[DFT (r2SCAN)] ZrPt₇Ge₂ (space group Fmmm), Cu_Pt defect (10-fold site), 1/21 substitution: electronic DOS in a window of about ±0.4 eV centered on the Fermi energy = 0.283 states/eV per atom
[HISS] Sc₂Hf₂N₃ (space group P1̄), Cᵢ[0] defect, 28-atom supercell: electronic DOS in a window of about ±0.4 eV centered on the Fermi energy = 0.229 states/eV per atom